Calculated properties

formula	symmetry	theory	average distance between each V atom and its closest neighbour [Å]
V2O5	Cc	PBEsol	1.632